{"formula": "amorphous multicomponent oxide with In, Ga and Zn cations in a mole ratio of 3:1:1", "case": "O atom (bonded to 1 In and 3 Ga; 2.90 Å from the defect) at interstitial H (charge +1; as a hydroxyl; nearest metals Ga at 2.4 Å, In at 2.6 Å, Ga at 2.6 Å, In at 2.9 Å and In at 2.9 Å)", "xc": "HSE06 on r²SCAN geometries", "remark": "such values missed their lab check; a learned potential made the glass", "electric quadrupole coupling constant C_Q of the O-17 nucleus [MHz]": 2.97}
{"formula": "amorphous multicomponent oxide with In, Ga and Zn cations in a mole ratio of 2:3:1", "case": "O atom (bonded to 1 In and 2 Ga; 2.96 Å from the defect) at an O vacancy holding two H (charge +2; as one H on metal and a hydroxyl; the missing O was bonded to 1 In and 2 Ga; nearest metals Ga at 1.9 Å, In at 1.9 Å, Ga at 3.1 Å, Ga at 3.2 Å and Ga at 3.6 Å)", "xc": "LAK on r²SCAN geometries", "remark": "such values missed their lab check; a learned potential made the glass; includes a lasting rearrangement of the glass", "electric quadrupole coupling constant C_Q of the O-17 nucleus [MHz]": 5.44}
{"formula": "polar orthorhombic (Pca21) HfO2 with La on 6.25% of the cation sites and compensating vacancies on 1.56% of the O sites", "case": "biaxially strained (-3%) (001) film, single Hf30La2O63 SQS, coherent polarization reversal through the tetragonal structure", "xc": "DFT (LDA)", "remark": "the same calculation in r2SCAN+rVV10 missed its lab check; the tetragonal structure is distorted; real films switch at far lower fields", "intrinsic coercive field from the maximum slope of the switching path, forward [MV/cm]": 22.6, "ideal coercive field from the steepest point of the switching energy profile, backward [MV/cm]": 14.8}
{"formula": "monoclinic hafnium dioxide", "case": "W_i defect, charge state +4", "xc": "DFT (r2SCAN)", "remark": "the ground state's spin is unsure", "q_Bader(O) averaged over 4 atoms 2.0 Å from the defect center [e]": -1.25, "Bader charge on a single O atom at 2.1 Å from the defect centre [e]": -1.25, "Bader charge on a single O atom at 2.2 Å from the defect centre [e]": -1.31, "Bader charge on a single O atom at 2.3 Å from the defect centre [e]": -1.33, "Bader charge on a single Hf atom at 2.5 Å from the defect centre [e]": 2.41, "Bader charge on a single Hf atom at 2.9 Å from the defect centre [e]": 2.63}
{"formula": "uncovered (110) face of molybdenum", "case": "band of the twist of NH2 bonded to Mo and N (mixed with the rock of NH2 bonded to Mo and N; one mode per cell) at the reacting site after the step N2H4 → NHNH2* + H* (N2H4 dissociates at a bond to H), in-plane cell area of 1.1 nm²", "xc": "r²SCAN+rVV10", "remark": "the product may have lower forms", "proportion of the band due to the named motion [%]": 73}
{"formula": "short-circuited TiC(111)/Hf0.5Zr0.5O2(001)/TiC(111) capacitor with a polar Pca2_1 film and Ti-terminated electrodes", "case": "8 cation planes thick, ordered alloy, rock-salt TiC strained to fit the film, abrupt single-domain model, polarization counted from cubic fluorite, polarized from bottom to top, with one O moved from the film's outermost layer into the electrode at the bottom interface, one per 79 Å², neutral cell", "xc": "RPBE on r²SCAN+rVV10 geometries", "remark": "the same calculation in r2SCAN+rVV10 missed its lab check; an electrode reconstructed; the defect may be spread over several sites; the film became distorted at an interface", "reaction energy for oxygen transfer from the film into the electrode [eV]": 1.00}
{"formula": "Al–N(CH3)2 bond scission in adsorbed Al(N(CH3)2)2(EtCp) giving Al(N(CH3)2)(EtCp)* + N(CH3)2* on RuAl(100) with Al termination", "xc": "rev-vdW-DF2", "remark": "this method missed its lab check; an adsorbate's ring lies on the surface, and has nearly left its metal", "activation energy (Ea) relative to the adsorbed reactant state [eV]": 0.91}
{"formula": "amorphous multicomponent oxide with In, Ga and Zn cations in a mole ratio of 1:3:2", "case": "O atom (neighbours Ga at 1.83 Å (which has 4 O), Zn at 2.03 Å (4 O), Zn at 2.06 Å (4 O), In at 2.30 Å (6 O)), defect-free quenched configuration #5, spectral broadening 1 eV, measured ZnO peak used as the energy calibration standard", "xc": "r²SCAN with half a core hole", "remark": "such values missed their lab check; a learned potential made the glass", "X-ray absorption onset E_onset at the O K edge (0.25 Mb criterion) [eV]": 532.54, "center of gravity of the O K-edge absorption from 528 to 548 eV [eV]": 538.65, "E_peak (O K-edge XAS, peak 1 of 3) [eV]": 534.7, "energy position of oxygen K-edge XANES peak 2 of 3 [eV]": 536.7, "O K-edge XAS peak energy E_peak (3rd of 3) [eV]": 544.2}
{"formula": "amorphous In-Ga-O with In:Ga = 2:1", "case": "O atom (bonded to 1 In and 2 Ga at 1.92 to 2.06 Å), defect-free, melt-quenched sample 5", "xc": "DFT (r2SCAN)", "remark": "such values missed their lab check; a learned potential made the glass", "electric quadrupole coupling constant C_Q of the O-17 nucleus [MHz]": 6.20, "quadrupolar asymmetry parameter ηQ": 0.20}
{"formula": "transformation of Si(OH)2(NH2)(NHSiH3) plus H2O2 into SiH3(NH2) plus Si(OH)2(NH2)(OOH) under aqueous conditions", "case": "1 M in pure H2O, no dissociation, no explicit solvent waters", "xc": "ωB97M-V/C-PCM//B3LYP-D4", "remark": "checked against only a few measurements", "reaction Gibbs energy ΔrG at 25 °C [kJ/mol]": -22.9}
{"formula": "Co(CO)4* → Co(CO)3* + CO* over CoSi(100) terminated by Co and Si, CO precoverage 3.4 nm⁻²", "case": "in-plane cell area 1.17 nm²", "xc": "RPBE//rev-vdW-DF2", "remark": "only an estimate, as no saddle converged; the top lies below the separated reactants or products", "apparent activation energy relative to the gas-phase reactant [eV]": -0.95}
{"formula": "amorphous multicomponent oxide with In, Ga and Zn cations in a mole ratio of 3:2:1", "case": "O atom (bonded to 3 In and 1 Ga; 3.39 Å from the defect) at an O vacancy holding one H (charge -1; as H on metal; the missing O was bonded to 2 In and 2 Ga; nearest metals Ga at 1.6 Å, In at 2.1 Å, Ga at 2.2 Å, In at 2.8 Å and Zn at 3.4 Å)", "xc": "DFT (r2SCAN)", "remark": "such values missed their lab check; a learned potential made the glass; it may ionize in a larger cell; metals trap two of the electrons, and in HSE06 such forms are almost never as stable as charge +1", "electric quadrupole coupling constant C_Q of the O-17 nucleus [MHz]": 2.08, "quadrupolar asymmetry parameter ηQ": 0.32}
{"formula": "decomposition of SiH4* to SiH3* + H* over silicon-terminated NbSi2(10-12) with preadsorbed bromine (6.5 atoms/nm²)", "case": "in-plane cell area 1.53 nm²", "xc": "RPBE//rev-vdW-DF2", "remark": "the surface itself rearranges; the reactant is unbound in this method, so this means little", "activation energy (Ea) relative to the adsorbed reactant state [eV]": 1.08}
{"formula": "hydrogen interstitial (H_i) in amorphous In-Ti oxide with In:Ti = 5:1", "case": "sample #2 (155 atoms), Fermi level at the CBM, relative to ½H2", "xc": "DD-PBE0", "remark": "a learned potential made the glass; not checked against measurements", "lowest defect formation energy over all sites, charge state +1 [eV]": -1.01, "formation energy at the most stable site in charge state -1 (hydride only at charge -1) [eV]": 0.40, "defect formation energy at the lowest-energy site (q = -1, OH beside two trapped electrons) [eV]": -0.64}
{"formula": "α-cristobalite SiO2(101) with 4.9 single silanols per nm²", "case": "reaction O-H* + BCl3 + pyridine → O-BCl2* + pyridine·HCl (first ligand exchange), 1.63 nm² cell", "xc": "HSE06-D3(BJ)//r²SCAN+rVV10", "remark": "not checked against measurements", "ΔE_coads, both molecules before reaction, negative if bound [eV]": -2.38, "E(separated products) − E(separated reactants) [eV]": -1.19, "reaction energy ΔE from non-interacting reactants to adsorbed products, desorption not included [eV]": -2.65, "desorption energy E_des of the gaseous product [eV]": 1.47}
{"formula": "gas-phase reaction MoOCl4 + Si(NH2)(OSiH3)3 → MoO(NH2)Cl3 + SiCl(OSiH3)3", "case": "second reactant: a molecular model of an amino group on oxide; surface modeled: silicon oxynitride", "xc": "ωB97X-D3(BJ)", "ΔrS(298 K, 1 bar) [J/(mol K)]": 19.0}